Compound; Symmetry; Case; Method; r_min(Se–F), charge state q = +5 [Å]; off-center distance of the Se dopant, charge state +5 [Å]; r_min(Se–F), charge state q = +3 [Å]; off-center distance of the Se dopant, charge state +3 [Å]; r_min(Se–F), charge state q = +2 [Å]; off-center distance of the Se dopant, charge state +2 [Å]
CaF2; Fm-3m; Se at the F position; r2SCAN; 1.85; 2.14; 1.97; 1.79; 1.98; 1.60